Calculated properties

Compound & Space group & System & Functional & Result \\
\hline
Sr2AsI & R-3m & - & DFT-PBEsol & volume 35 A^3/atom \\
trigonal CaMg$_2$Bi$_2$ & P-3m1, trigonal & - & M05 & calculated energy gap 1.3 eV \\
trigonal Ce$_2$O$_2$Te & P-3m1, trigonal & - & MACE-MPA-0 (machine-learned potential) & bulk modulus B 79 GPa \\
tetragonal In$_2$Al$_2$PAs$_3$ & P-4m2, tetragonal & +2% biaxial strain parallel to (110), zero out-of-plane strain & DFT-r2SCAN & lowest zone-center optical phonon frequency (negative if imaginary) 60.46 cm^-1 \\
antiperovskite Ca3SnO & Pm-3m & +2.25% biaxial strain in the (110) plane, other dimensions held & PET-OMat-S+D3(BJ) (machine-learned potential) & lowest zone-center optical phonon frequency (negative if imaginary) 100.3 cm^-1 \\
monoclinic ScBi$_3$Se$_4$Te$_2$ & Cm, monoclinic & - & MACE-MPA-0+D3(BJ) (machine-learned potential) & Voigt–Reuss–Hill shear modulus 16.56 GPa; modulus of elasticity (Hill average) 41.66 GPa; Voigt-Reuss-Hill Poisson ratio ν$_{VRH}$ 0.258 \\
Hf2Nb2VN5 & P3m1 & - & DFT-PBEsol & lowest zone-center optical phonon frequency (negative if imaginary) 78.54 cm^-1; phonon-limited basal-plane resistivity at 300 K 21.37 μΩ-cm; ρ$_{ph}$(300 K) along c 215.2 μΩ-cm; EPC constant λ 0.317; electronic mean free path ℓ at 300 K 7.162 nm \\
tetragonal ordered Ge$_{0.25}$Si$_{0.75}$ & P-4m2, tetragonal & - & DFT (LDA) & calculated E$_g$ (direct) 0.508 eV \\